Simulation summary

| Formula | Case | Functional | Remark | Migration energy of the substitutional tungsten–ruthenium vacancy complex along [2-1-10] [eV] | Migration energy of the substitutional tungsten–ruthenium vacancy complex along [01-10] [eV] |
|---|---|---|---|---|---|
| W diffusion along the coincidence interface of Ru(0001) with Si-terminated 3C-SiC(111) | matched at 4:3 surface cells, rotated by 30°, SiC strained by 1.4% and 1.4% | r²SCAN | this method missed its lab check; an idealized interface | 2.42 | 2.42 |